According to r²SCAN, Na3As-type lithium phosphide (element: Li) has an avg. screening shift (Li 1s) of 1.21 eV.
At the r²SCAN level, K$_{2}$ZnOS [Fmmm] shows a magnetic moment per atom of 0.00 μ_B/atom.
According to r2SCAN+rVV10, TaOIBr [C2/m] (temperature: 300) has a four-phonon contribution to the total scattering rate of heat-carrying phonons at 300 K (BTE, r2SCAN) of 10 % and a phonon mean free path at 50% cumulative lattice thermal conductivity at 300 K (BTE, r2SCAN) of 35.4 nm.
At the r2SCAN+rVV10 level, Pd$_{2}$InTe [Fm-3m] shows a V/N of 18.9 Å3/atom.